First-principles data

With r2SCAN+U, we obtain for ErCu(TeO3)2Br (space group #14) a mean Bader charge (Er) of 2.30 e, a mean Bader charge (Cu) of 1.22 e, a mean Bader charge (Te) of 2.34 e, a mean Bader charge (Br) of -0.69 e and a mean Bader charge (O) of -1.25 e. With r²SCAN, we obtain for CaIr$_5$P$_2$ (space group No. 71) a mean Bader charge (Ca) of 1.44 e, a mean Bader charge (Ir) of -0.34 e and a mean Bader charge (P) of 0.13 e. With r2SCAN+rVV10, we obtain for Zr$_2$Te$_3$ (space group No. 148) a mean Bader charge (Zr) of 1.56 e and a mean Bader charge (Te) of -1.04 e. Calculations on SrMg$_2$Rh (space group No. 63) with r²SCAN yield a mean Bader charge (Sr) of 1.25 e, a mean Bader charge (Mg) of 1.08 e and a mean Bader charge (Rh) of -3.40 e. With r²SCAN, we obtain for Li8InO6 (space group R-3) a mean Bader charge (Li) of 0.88 e, a mean Bader charge (In) of 1.88 e and a mean Bader charge (O) of -1.49 e. Calculations on Au(AsF$_6$)F (space group No. 74) with r²SCAN yield a mean Bader charge (Au) of 1.31 e, a mean Bader charge (As) of 3.25 e and a mean Bader charge (F) of -0.65 e. Calculations on Mn$_4$Al$_{11}$ (space group No. 2) with r²SCAN yield a mean Bader charge (Mn) of -2.27 e and a mean Bader charge (Al) of 0.83 e. Calculations on ZrSi$_{64}$ (space group No. 215) with r²SCAN yield a mean Bader charge (Zr) of 1.15 e and a mean Bader charge (Si) of -0.02 e. Calculations on Ni$_2$RuIr$_2$ (space group No. 71) with r²SCAN yield a mean Bader charge (Ni) of 0.20 e, a mean Bader charge (Ru) of 0.28 e and a mean Bader charge (Ir) of -0.34 e. With r²SCAN, we obtain for SrScZn$_{17}$ (space group No. 160) a mean Bader charge (Sr) of 1.28 e, a mean Bader charge (Sc) of 1.53 e and a mean Bader charge (Zn) of -0.16 e. Calculations on SrAu2In3 (space group C2/m) with r²SCAN yield a mean Bader charge (Sr) of 1.42 e, a mean Bader charge (Au) of -1.13 e and a mean Bader charge (In) of 0.28 e. With r²SCAN, we obtain for MgRu$_2$B$_2$ (space group No. 127) a mean Bader charge (Mg) of 1.62 e, a mean Bader charge (Ru) of -0.46 e and a mean Bader charge (B) of -0.35 e. Calculations on BaRhO2 (space group Cmcm) with r²SCAN yield a mean Bader charge (Ba) of 1.57 e, a mean Bader charge (Rh) of 0.70 e and a mean Bader charge (O) of -1.13 e. With r2SCAN+rVV10, we obtain for PbGaBrCl$_4$ (space group No. 12) a mean Bader charge (Pb) of 1.28 e, a mean Bader charge (Ga) of 1.66 e, a mean Bader charge (Br) of -0.54 e and a mean Bader charge (Cl) of -0.60 e. With r²SCAN, we obtain for BaAg$_2$Au$_3$ (space group No. 63) a mean Bader charge (Ba) of 1.41 e, a mean Bader charge (Ag) of 0.04 e and a mean Bader charge (Au) of -0.50 e. Calculations on NaNpMo$_2$O$_8$ (space group No. 82) with r2SCAN+U yield a mean Bader charge (Na) of 0.91 e, a mean Bader charge (Np) of 2.34 e, a mean Bader charge (Mo) of 2.79 e and a mean Bader charge (O) of -1.10 e.